Calculated properties

We ran HISS on Ge on Si's site near the interface of SiO2 on Si0.75Ge0.25(001) strained to Si (a-SiO₂ side, 3.0 Å from interface 1, site with 4 O nearest neighbors) (remark: one site in one model; shallow levels aren't counted) and found that its stable charge state q for EF anywhere in the Si₀.₇₅Ge₀.₂₅ band gap is 0.00 e.